Computed values

* Ta2Mo4B3C (Amm2): r²SCAN density 11.29 g/cm³, mean distance to the nearest neighbour 2.200 Å, lattice constant a 3.166 Å, lattice constant b 8.544 Å, lattice constant c 8.592 Å, mean distance from B to its nearest neighbour 1.924 Å
* BaSrFe4Se8 (P4/m): r²SCAN (remark: not the ground state) density 5.117 g/cm³, mean distance to the nearest neighbour 2.486 Å, lattice constant a 8.069 Å, lattice constant c 5.384 Å, mean distance from Ba to its 12 nearest neighbours 3.704 Å, mean distance from Sr to its 12 nearest neighbours 3.595 Å